crystal & symmetry & system & method & remark & result \\
\hline
Al5GaSbAs5 & Pmm2, #25 & - & r2SCAN & doubtful & hole mass (harmonic mean over directions) 0.275 m_e \\
PtSn2Se6 & R-3, #148 & ultrathin sheet, 1 layer & vdW-DF3-opt2 & doubtful & hole mass (harmonic mean over directions) 0.771 m_e \\
Ag4Ca2Ba2Te3SF4 & I4mm, #107 & - & PBEsol+D3(BJ) & - & hole mass (harmonic mean over directions) 0.465 m_e \\
CsIF & I4/mmm, #139 & - & r2SCAN & - & hole mass (harmonic mean over directions) 1.524 m_e \\
LuYS3 & Cmcm, #63 & - & r2SCAN & - & hole mass (harmonic mean over directions) 0.626 m_e; median energy of the optical transitions 5.771 eV \\
Ir4Ta2ScYSb4 & Pm, #6 & - & PBEsol & - & hole mass (harmonic mean over directions) 0.720 m_e \\
Zn3Be2SSe4 & I-4m2, #119 & - & r2SCAN+rVV10 & - & hole mass (harmonic mean over directions) 0.386 m_e \\
Y3SbO6 & R-3 & - & PBEsol & doubtful & hole mass (harmonic mean over directions) 2.100 m_e \\
SnPb2Mg2Se2Te3 & Imm2 & - & r2SCAN & - & hole mass (harmonic mean over directions) 0.243 m_e \\
Mg2ZnV2O8 & C2/m & - & r2SCAN+D3(BJ)-ATM & - & hole mass (harmonic mean over directions) 1.589 m_e; highest zone-centre vibration of the computed cell 874.5 cm⁻¹; energy of mixing from Mg3V2O8 and Zn3V2O8 in the R-3m structure -1.687 meV/atom \\
Cs2AgAuCl2Br4 & I4/mmm & - & PBEsol & - & hole mass (harmonic mean over directions) 0.257 m_e; shear modulus (Hill average) 6.96 GPa; Young's modulus (Hill average) 18.42 GPa; elastic constant C11 31.67 GPa; elastic constant C12 22.97 GPa \\
In2Al3Sb5 & Imm2 & - & r2SCAN & - & hole mass (harmonic mean over directions) 0.295 m_e \\
Cs2BaCd2S4 & C2/m & - & MS-B86bl & doubtful & hole mass (harmonic mean over directions) 1.207 m_e \\
MnSrCs2Br6 & P-3m1, #164 & - & HISS & doubtful & hole mass (harmonic mean over directions) 2.167 m_e \\
Al2Si2P3Br3 & P31m, #157 & - & r2SCAN & - & hole mass (harmonic mean over directions) 1.358 m_e \\
MgPbSSe & C2/m & - & r2SCAN & - & hole mass (harmonic mean over directions) 0.538 m_e \\
CrAsSe & P213 & - & r2SCAN & - & hole mass (harmonic mean over directions) 0.385 m_e; shear modulus (Hill average) 60.86 GPa; Young's modulus (Hill average) 148.8 GPa; elastic constant C11 188.0 GPa; elastic constant C12 39.85 GPa; elastic constant C44 53.36 GPa \\
V3NbO10 & P1, #1 & - & AM05 & - & hole mass (harmonic mean over directions) 2.795 m_e \\
GeHfO3 & R3m, #160 & - & r2SCAN+D3(BJ) & - & hole mass (harmonic mean over directions) 1.497 m_e \\
BiSr8Sb3O2 & Amm2, #38 & - & PBEsol & - & hole mass (harmonic mean over directions) 0.248 m_e \\
Ge2BiSbS2Te3 & Cm, #8 & - & r2SCAN+rVV10 & - & hole mass (harmonic mean over directions) 0.430 m_e \\
Ca2AlGaO5 & P1 & - & r2SCAN & doubtful & hole mass (harmonic mean over directions) 1.318 m_e \\
TiHf3S3Se5 & Pm, #6 & - & r2SCAN+rVV10 & - & hole mass (harmonic mean over directions) 0.263 m_e \\
GaAlAg2S2Te2 & C2, #5 & - & PBEsol & doubtful: two programs disagree under PBEsol & hole mass (harmonic mean over directions) 0.489 m_e \\
PbCdI4 & C2/m & sheet, 1 layer & r2SCAN+D3(BJ) & - & hole mass (harmonic mean over directions) 0.832 m_e \\
Mg6SeS5 & Pm & - & r2SCAN & - & hole mass (harmonic mean over directions) 0.873 m_e; energy of mixing from MgSe and MgS in the R3m structure 4.769 meV/atom \\
AgBSe2 & I-42d, #122 & - & r2SCAN & doubtful & hole mass (harmonic mean over directions) 0.382 m_e \\
Li4Nb4S7O & Cm & - & PBEsol & - & hole mass (harmonic mean over directions) 0.694 m_e; energy of mixing from LiNbO2 and LiNbS2 in the P63/mmc structure 54.53 meV/atom \\
La3Ba3As2PSe3 & Cm, #8 & - & PBEsol & - & hole mass (harmonic mean over directions) 0.494 m_e; shear modulus (Hill average) 30.80 GPa; Young's modulus (Hill average) 77.44 GPa; highest zone-centre vibration of the computed cell 208.1 cm⁻¹; energy of mixing from BaLaPSe and BaLaAsSe in the R3m structure 0.644 meV/atom; Poisson's ratio (Hill average) 0.257 \\
Mn2GeI6 & P-31m, #162 & - & r2SCAN+rVV10 & not the ground state & hole mass (harmonic mean over directions) 1.305 m_e; largest spin moment on one atom 4.631 μB \\
La2NiPtO6 & P21/c & - & PBEsol & - & hole mass (harmonic mean over directions) 2.714 m_e; shear modulus (Hill average) 54.34 GPa; Young's modulus (Hill average) 147.5 GPa; largest spin moment on one atom 1.432 μB; Poisson's ratio (Hill average) 0.357; longitudinal speed of sound in a polycrystal 5.351 km/s \\
TiAg2MgSe4 & I-4, #82 & - & optB86b-vdW & - & hole mass (harmonic mean over directions) 0.910 m_e \\